Calculations on a sheet of TaS2H (space group R3m) (4 layers) with TASK (remark: doubtful) yield an IP of 6.58 eV.
Calculations on CaB2C2 (space group I4/mcm) with HLE17 yield a reciprocal of the direction-averaged inverse hole effective mass of 0.555 mₑ.
Calculations on a neutral carbon-on-nitrogen antisite defect (C_{N}) (site 2 of 3) in HfNb5C3N3 (space group P3m1) (48-atom cell, from the pure elements) with LAK (remark: doubtful: it includes the strain energy of another functional's geometry) yield a formation enthalpy of 1.41 eV.
With r2SCAN meta-GGA, we obtain for a (001)-oriented surface of TlI3 (thallium triiodide) (space group Pnma) (9.6 Å film) a conduction band minimum below the vacuum level of 4.42 eV.
Calculations on a tin substitutional on chromium (Sn_{Cr}) (site 1 of 2) in WMo2CrN4 (space group P3m1) (16.7% Sn) with PBEsol+DMFT yield a largest local d moment surviving at long times in the paramagnet of 2.529 Bohr magnetons and a max. d-shell μ_inst of 3.042 Bohr magnetons.
Calculations on a boron substitutional on germanium (B_{Ge}) in Ag2GeS3 (space group Cmc21) (1 in 6) with vdW-DF3-opt2 (remark: doubtful: it includes the strain energy of another functional's geometry) yield a ΔE_sub of 0.32 eV.
With HSE06 hybrid DFT, we obtain for ordered Rb0.5Na2.5As(010) (space group Immm) (4.5 Å film) a theoretical band gap of 0.86 eV.
With optPBE-vdW, we obtain for Sr4MoVO8 (space group Cmmm) an electronic DOS in a window of about ±0.4 eV centered on the Fermi energy of 0.304 states/eV per atom, a spin polarization near EF of 42.32 % and a maximum local spin moment of 1.222 Bohr magnetons.